DFT results

r2SCAN+rVV10 predicts that barium disulfide (I4/mcm, no. 140) has a bulk modulus of 49 GPa.
r2SCAN meta-GGA predicts that lanthanum tungsten nitride (R3c, no. 161) has a bulk modulus of 182 GPa.